Computed values

When HgZnSeTe (space group R3m) (-1% uniaxial strain along [11-20]) is calculated with PET-OMAD-S+D3(BJ) (machine-learned potential), the lowest zone-centre optic mode frequency (negative when imaginary) is 24.27 1/cm.
We ran GGA-PBE on β-cristobalite SiO2 (space group I-42d) and found that its lowest zone-centre optic mode frequency (negative when imaginary) is 123.5 1/cm, its mean high-frequency relative permittivity is 2.199, its directionally averaged long-wavelength refractive index is 1.483 and its Δn (n$_{e}$ − n$_{o}$) is 0.003. Experimentally, SiO2 (amorphous) has an electronic permittivity of 2.1. Experimentally, SiO2 (phase not stated) has a size of the birefringence of 0.009. Experimentally, SiO2 (quartz) has a refractive index of 1.544 (at 589 nm, uniaxial crystal).
When barium hafnium zirconium oxide (Ba$_{2}$HfZrO$_{6}$) (space group P4/mmm) is calculated with GGA-PBEsol, the lowest zone-centre optic mode frequency (negative when imaginary) is 84.85 1/cm.
We ran GGA-PBEsol on TiNa$_{4}$P$_{2}$O$_{9}$ (space group Cmme) and found that its lowest zone-centre optic mode frequency (negative when imaginary) is -100.6 1/cm.
We ran r²SCAN on WMo$_{2}$ intermetallic (space group Fmmm) and found that its lowest zone-centre optic mode frequency (negative when imaginary) is 131.4 1/cm.
When AuCu3-type Bi$_{3}$La is calculated with MACE-MPA-0 (machine-learned potential), the lowest zone-centre optic mode frequency (negative when imaginary) is 64.04 1/cm.
We ran PET-OMat-S (machine-learned potential) on lutetium thallium selenide (LuTlSe$_{2}$) (space group R-3m) (at the lattice parameters of ScTlSe$_{2}$) and found that its lowest zone-centre optic mode frequency (negative when imaginary) is 44.36 1/cm.
We ran PET-MAD-S 1.6+D3(BJ) (machine-learned potential) on antifluorite potassium selenide (at the lattice parameters of K$_{2}$S) and found that its lowest zone-centre optic mode frequency (negative when imaginary) is 143.0 1/cm.
We ran GGA-PBE on platinum silicide (Pt$_{2}$Si$_{3}$) (space group P6$_{3}$/mmc) (-2.25% equibiaxial strain in (0001)) and found that its lowest zone-centre optic mode frequency (negative when imaginary) is -25.82 1/cm.
When GeSc$_{2}$S$_{2}$Te$_{2}$ (space group I-4m2) is calculated with PET-MAD-S 1.6 (machine-learned potential), the lowest zone-centre optic mode frequency (negative when imaginary) is -133.2 1/cm.
We ran GGA-PBE on PtAu7 (space group Fm-3m) and found that its lowest zone-centre optic mode frequency (negative when imaginary) is 53.43 1/cm.
We ran PET-OMat-S (machine-learned potential) on TaMo3N2 (space group C2/m) and found that its lowest zone-centre optic mode frequency (negative when imaginary) is 79.81 1/cm.
When Sn2HfRuO6 (space group #225) is calculated with SevenNet-l3i5 (machine-learned potential), the lowest zone-centre optic mode frequency (negative when imaginary) is -169.1 1/cm.
When In3Sn (space group C2/m) is calculated with PET-OMAD-S (machine-learned potential) (remark: doubtful), the lowest zone-centre optic mode frequency (negative when imaginary) is 26.71 1/cm.
When a 2D sheet of germanium telluride (isotropic in-plane strain of -0.5%) is calculated with SevenNet-0 (machine-learned potential), the lowest zone-centre optic mode frequency (negative when imaginary) is 51.55 1/cm.
We ran EAM (force field) on CoCu (space group Cmmm) and found that its lowest zone-centre optic mode frequency (negative when imaginary) is -68.32 1/cm.